DFT results

We ran DFT-r2SCAN on the Co<sub>4</sub>Zn(121) surface (I4/m, no. 87) (remark: on (121), next to Co) and found that its barrier to splitting adsorbed H2O in r2SCAN is 0.80 eV, its barrier to splitting gaseous H2O in r2SCAN is 0.37 eV, its energy of H2O's fragments side by side in r2SCAN is -1.18 eV and its transition-state energy for splitting H2O in r2SCAN is 0.366 eV.
We ran DFT-r2SCAN on the delta-Ni<sub>2</sub>Si(210) surface (remark: on (210), O next to Si, H to Ni) and found that its barrier to splitting adsorbed H2O in r2SCAN is 0.72 eV, its barrier to splitting gaseous H2O in r2SCAN is 0.29 eV, its energy of H2O's fragments side by side in r2SCAN is -1.31 eV and its transition-state energy for splitting H2O in r2SCAN is 0.286 eV.
We ran DFT-r2SCAN on the Ag<sub>6</sub>InLi<sub>12</sub>(0001) surface (R-3, no. 148) (remark: on (0001), O next to Li, H to Ag and Li) and found that its barrier to splitting adsorbed H2O in r2SCAN is 0.19 eV, its energy of H2O's fragments side by side in r2SCAN is -2.38 eV and its transition-state energy for splitting H2O in r2SCAN is -0.628 eV.
When the (114) surface of Nb7W (I4/mmm) is calculated with DFT-r2SCAN (remark: on (114), next to Nb), the barrier to splitting adsorbed H2O in r2SCAN is 0.16 eV.
We ran DFT-r2SCAN on the (10-10) surface of Nd7Ni5In6Ge3 (P-6) (remark: on the Nd side of (10−10), O next to Nd, H to Nd and Ni) and found that its barrier to splitting adsorbed H2O in r2SCAN is 0.36 eV, its energy of H2O's fragments side by side in r2SCAN is -2.21 eV and its transition-state energy for splitting H2O in r2SCAN is -0.56 eV.
When the (110) surface of Y3MgZn4 (P4/mmm) is calculated with DFT-r2SCAN (remark: on (110), O next to Y, H to Y and Zn), the barrier to splitting adsorbed H2O in r2SCAN is 0.18 eV, the transition-state energy for splitting H2O in r2SCAN is -0.773 eV and the energy of H2O's fragments side by side in r2SCAN is -2.43 eV.
We ran DFT-r2SCAN on the InTa<sub>3</sub>(110) surface (Pm-3n, no. 223) (remark: on (110), nearest to Ta) and found that its barrier to splitting adsorbed H2O in r2SCAN is 0.33 eV and its transition-state energy for splitting H2O in r2SCAN is -0.869 eV.
We ran DFT-r2SCAN on the Li<sub>15</sub>Sn<sub>4</sub>(110) surface (I-43d, no. 220) (remark: on the second side of (110), nearest to Li) and found that its barrier to splitting adsorbed H2O in r2SCAN is 0.14 eV and its transition-state energy for splitting H2O in r2SCAN is -0.941 eV.